Computed values

zinc blende AlN with Y on 16.7% of the cation sites, stress-free, one quasi-random Al40Y8N48 cell by r2SCAN (remark: not checked against measurements) → energy relative to the wurtzite phase 43.4 meV per formula unit
sphalerite-type AlN with Ga and Lu occupying 12.5% and 12.5% of the cation sublattice, respectively, cell and ions relaxed to zero stress, single Al36Ga6Lu6N48 SQS cell by PBEsol (remark: not checked against measurements) → energy relative to the wurtzite phase 45.2 meV per formula unit
rock salt AlN with In on 8.33% of the cation sites and Lu on 8.33% of the cation sites, stress-free, one quasi-random Al40In4Lu4N48 cell by r²SCAN+rVV10 (remark: this method missed its lab check) → energy relative to the wurtzite phase 382.6 meV per formula unit
AlN, layered hexagonal, buckling suppressed by constraint, cation-site dopants Mg (12.5%) and W (4.17%), cell and ions relaxed to zero stress, single Al40Mg6W2N48 SQS cell by HSE06 on r²SCAN+rVV10 geometries (remark: not checked against measurements) → energy relative to the wurtzite phase 129.3 meV per formula unit
sphalerite-type AlN with Mg and Mo occupying 37.5% and 12.5% of the cation sublattice, respectively, cell and ions relaxed to zero stress, single Al24Mg18Mo6N48 SQS cell by r²SCAN+rVV10 (remark: not checked against measurements; an electronic state is unsure; a structure has almost no gap, so the k-mesh may be too coarse) → energy relative to the wurtzite phase 6.7 meV per formula unit
zinc-blende Al0.67Sc0.33N co-doped with 2.08% Si on the cation sublattice and 2.08% C on the anion sublattice, cell and ions relaxed to zero stress, single Al31Sc16SiCN47 SQS cell by LDA (remark: not checked against measurements) → energy relative to the wurtzite phase 99.9 meV per formula unit
sphalerite-type AlN with Li and Ta occupying 16.7% and 16.7% of the cation sublattice, respectively, cell and ions relaxed to zero stress, single Al32Li8Ta8N48 SQS cell by LDA (remark: not checked against measurements) → energy relative to the wurtzite phase 55.4 meV per formula unit
Al0.67Sc0.33N, layered hexagonal, buckling suppressed by constraint, cation-site dopants Zn (2.08%) and Hf (2.08%), cell and ions relaxed to zero stress, single Al30Sc16HfZnN48 SQS cell by r2SCAN (remark: not checked against measurements) → energy relative to the wurtzite phase 78.2 meV per formula unit
Al0.75Sc0.25N, layered hexagonal, buckling suppressed by constraint, cation-site dopants Mg (2.08%) and Si (2.08%), cell and ions relaxed to zero stress, single Al34Sc12SiMgN48 SQS cell by r²SCAN+rVV10 (remark: not checked against measurements) → energy relative to the wurtzite phase 114.0 meV per formula unit
(Zn, Ge)-codoped AlN in the rocksalt structure (12.5% and 12.5% of cation sites, respectively), cell and ions relaxed to zero stress, single Al36Zn6Ge6N48 SQS cell by r2SCAN (remark: the same calculation in r2SCAN+rVV10 missed its lab check) → energy relative to the wurtzite phase 482.8 meV per formula unit
Al0.67Sc0.33N, layered hexagonal, buckling suppressed by constraint, cation-site dopants Zn (8.33%) and Ti (8.33%), cell and ions relaxed to zero stress, single Al24Sc16Ti4Zn4N48 SQS cell by HSE06 on r²SCAN+rVV10 geometries (remark: not checked against measurements) → energy relative to the wurtzite phase 43.5 meV per formula unit
AlN, layered hexagonal, buckling suppressed by constraint, cation-site dopants Zn (8.33%) and Sn (8.33%), cell and ions relaxed to zero stress, single Al40Zn4Sn4N48 SQS cell by r²SCAN+rVV10 (remark: not checked against measurements) → energy relative to the wurtzite phase 259.8 meV per formula unit
(Be, Ti)-codoped AlN in the rocksalt structure (16.7% and 16.7% of cation sites, respectively), cell and ions relaxed to zero stress, single Al32Be8Ti8N48 SQS cell by HSE06 on r²SCAN+rVV10 geometries (remark: the same calculation in r2SCAN+rVV10 missed its lab check) → energy relative to the wurtzite phase 221.2 meV per formula unit
sphalerite-type ZnO with Na and Sc occupying 8.33% and 8.33% of the cation sublattice, respectively, cell and ions relaxed to zero stress, single Zn40Na4Sc4O48 SQS cell by r²SCAN+rVV10 (remark: not checked against measurements) → energy relative to the wurtzite phase 18.4 meV per formula unit
layered hexagonal (held flat) ZnO with Co on 8.33% of the cation sites, stress-free, one quasi-random Zn44Co4O48 cell by r²SCAN+rVV10 (remark: not checked against measurements; a structure has almost no gap, so the k-mesh may be too coarse) → energy relative to the wurtzite phase 108.3 meV per formula unit
ZnO, layered hexagonal, buckling suppressed by constraint, cation-site dopants Li (16.7%) and Sc (16.7%), cell and ions relaxed to zero stress, single Zn32Li8Sc8O48 SQS cell by HSE06 on r²SCAN+rVV10 geometries (remark: not checked against measurements) → energy relative to the wurtzite phase 32.6 meV per formula unit
(Ti, C)-codoped AlN in the layered hexagonal structure (buckling fixed at zero, 2.08% cation and 2.08% anion substitution, respectively), cell and ions relaxed to zero stress, single Al47TiCN47 SQS cell by LDA (remark: not checked against measurements) → energy relative to the wurtzite phase 168.9 meV per formula unit
GaN, layered hexagonal, buckling suppressed by constraint, cation-site dopants Zn (37.5%) and W (12.5%), cell and ions relaxed to zero stress, single Ga24Zn18W6N48 SQS cell by HSE06 on r²SCAN+rVV10 geometries (remark: not checked against measurements; a structure has almost no gap, so the k-mesh may be too coarse; an electronic state is unsure) → energy relative to the wurtzite phase 215.5 meV per formula unit
(Be, Hf)-codoped GaN in the rocksalt structure (16.7% and 16.7% of cation sites, respectively), cell and ions relaxed to zero stress, single Ga32Be8Hf8N48 SQS cell by HSE06 on r²SCAN+rVV10 geometries (remark: the same calculation in r2SCAN+rVV10 missed its lab check) → energy relative to the wurtzite phase 586.1 meV per formula unit
AlN, layered hexagonal, buckling suppressed by constraint, cation-site dopants Be (4.17%) and Ti (4.17%), cell and ions relaxed to zero stress, single Al44Be2Ti2N48 SQS cell by PBEsol (remark: not checked against measurements) → energy relative to the wurtzite phase 160.1 meV per formula unit
sphalerite-type AlN with Li and P occupying 12.5% and 12.5% of the cation sublattice, respectively, cell and ions relaxed to zero stress, single Al36Li6P6N48 SQS cell by r²SCAN+rVV10 (remark: not checked against measurements) → energy relative to the wurtzite phase -92.2 meV per formula unit
vacancy-compensated La-doped zinc-blende ZnO (La on 12.5% and vacancies on 6.25% of cation sites), cell and ions relaxed to zero stress, single Zn39La6O48 SQS cell by PBEsol (remark: not checked against measurements) → energy relative to the wurtzite phase 20.3 meV per formula unit
GaN, layered hexagonal, buckling suppressed by constraint, cation-site dopants Sr (4.17%) and Ti (4.17%), cell and ions relaxed to zero stress, single Ga44Sr2Ti2N48 SQS cell by HSE06 on r²SCAN+rVV10 geometries (remark: not checked against measurements) → energy relative to the wurtzite phase 444.4 meV per formula unit
zinc blende Zn0.67Mg0.33O:S with S on 4.17% of anion sites, cell and ions relaxed to zero stress, single Zn32Mg16O46S2 SQS cell by LDA (remark: not checked against measurements) → energy relative to the wurtzite phase 20.8 meV per formula unit
zinc blende Al0.75Sc0.25N with Ca on 2.08% of the cation sites and O on 2.08% of the anion sites, stress-free, one quasi-random Al35Sc12CaN47O cell by r2SCAN (remark: not checked against measurements) → energy relative to the wurtzite phase 108.1 meV per formula unit
vacancy-compensated Sn-doped zinc-blende ZnO (Sn on 2.08% and vacancies on 2.08% of cation sites), cell and ions relaxed to zero stress, single Zn46SnO48 SQS cell by r2SCAN (remark: not checked against measurements) → energy relative to the wurtzite phase 27.4 meV per formula unit
GaN, layered hexagonal, buckling suppressed by constraint, cation-site dopants Li (16.7%) and Nb (16.7%), cell and ions relaxed to zero stress, single Ga32Li8Nb8N48 SQS cell by PBEsol (remark: not checked against measurements; a structure has almost no gap, so the k-mesh may be too coarse) → energy relative to the wurtzite phase 149.7 meV per formula unit
layered hexagonal ZnO doped with 8.33 cat% Mn, held flat, cell and ions relaxed to zero stress, single Zn44Mn4O48 SQS cell by r²SCAN+rVV10 (remark: not checked against measurements; a structure has almost no gap, so the k-mesh may be too coarse) → energy relative to the wurtzite phase 98.9 meV per formula unit
sphalerite-type Al0.67Sc0.33N with Ca and Ti occupying 4.17% and 4.17% of the cation sublattice, respectively, cell and ions relaxed to zero stress, single Al28Sc16Ti2Ca2N48 SQS cell by LDA (remark: not checked against measurements) → energy relative to the wurtzite phase 122.1 meV per formula unit